Simulation summary

PBEsol+DMFT run on MnGaGe (P4/nmm) finished: calculated band gap = 0.00 eV
HSE06 run on Ca2Au3Si (R-3m), fixed Ca2Pd3Si cell (remark: without LO-TO splitting) finished: highest optical phonon frequency at Γ = 325 cm-1
LDA run on CoSnSi (F-43m) finished: formation energy per atom = -0.22 eV per atom
PET-MAD-S 1.6 (machine-learned potential) run on Mg2ZnC3N6 (C2/m) finished: compression modulus = 104 GPa
TM run on LaAu2ZnGa (I-4m2) finished: formation energy per atom = -0.55 eV per atom
HSE06 run on Rb2NaGaI4 (P2/m) finished: CBM effective mass = 0.53 m0
PET-OMAD-S (machine-learned potential) run on Ti2CuAl (Pmmm) finished: formation energy per atom = -0.23 eV per atom
PET-OMat-S (machine-learned potential) run on LiIrBi2O6 (R3), biaxial ε∥ = -1.2%, (11-20) plane finished: softest optical mode frequency at q = 0 (negative if unstable) = 92.00 cm-1
PBEsol run on Ba2LaRuO6 (P-1) (remark: not the ground state) finished: softest optical mode frequency at q = 0 (negative if unstable) = 52.95 cm-1
HSE06 run on PbZnS2 (Pmn2_1) finished: volumetric mass density = 5.357 g cm⁻³, mean nearest-neighbour (NN) spacing = 2.422 Å, cell parameter a = 3.950 Å, unit-cell edge length b = 10.28 Å, cell length c = 5.140 Å, average of the 4 shortest interatomic distances from the Pb site = 2.968 Å
LDA run on SrMgS2O8 (R-3), biaxial ε∥ = +1.5%, (0001) plane finished: calculated band gap = 5.87 eV
vdW-DF3-opt1 run on Ba3CaMg2 (P4/mmm) finished: density of states within about 0.2 eV of the Fermi energy = 1.126 states/eV per atom
HSE06 run on Mg3Cd3Se5Te (P3m1) finished: average volume per atom = 28.7 Å³/atom
r²SCAN run on zinc-blende MgSe (F-43m), +2% biaxial strain in the (110) plane finished: volumetric mass density = 3.200 g cm⁻³, mean nearest-neighbour (NN) spacing = 2.583 Å, min. Se–1NN distance = 2.583 Å, largest Se–ligand distance in the first coordination shell = 2.602 Å, lattice strain perpendicular to the (110) planes = -1.631 %; vs measured: unstrained MgSe (phase not stated): density = 4.268 g/cm³
PET-OMat-S (machine-learned potential) run on Ni5Al3 (Cmmm), +2% biaxial strain in the (100) plane (remark: without LO-TO splitting) finished: highest optical phonon frequency at Γ = 391 cm-1
SevenNet-l3i5 (machine-learned potential) run on HfSTe (C2/m) (remark: doubtful: it includes the strain energy of another functional's geometry) finished: formation energy per atom = -1.19 eV per atom
PBEsol run on In3GaBi4 (I-42m) finished: density of states within about 0.2 eV of the Fermi energy = 0.100 states/eV per atom
SevenNet-l3i5 (machine-learned potential) run on Ba4TeSe3 (R-3m) finished: softest optical mode frequency at q = 0 (negative if unstable) = 37.64 cm-1
PET-OMAD-S (machine-learned potential) run on KI2 (C2/m) finished: average volume per atom = 51.5 Å³/atom
HSE06+D3 run on SnCl3Br (Pmn2_1), under 4.5 GPa pressure finished: cell parameter a = 7.095 Å, unit-cell edge length b = 6.233 Å, cell length c = 5.877 Å, volumetric mass density = 3.897 g cm⁻³, mean nearest-neighbour (NN) spacing = 2.304 Å, min. Cl–1NN distance = 2.279 Å
HSE06+BSE run on SBr (Aea2), under 6 GPa pressure finished: lowest direct exciton binding energy = 0.396 eV, excitation energy of the lowest-lying bright excitonic state = 2.560 eV
PBEsol run on Hf2SnPtS8 (C2/m) (remark: without LO-TO splitting) finished: highest optical phonon frequency at Γ = 331 cm-1
HSE12s run on Eu2Cu2In (Immm) finished: calculated band gap = 0.00 eV
HSE06 run on Co3Rh (Pm-3m) finished: softest optical mode frequency at q = 0 (negative if unstable) = 174.8 cm-1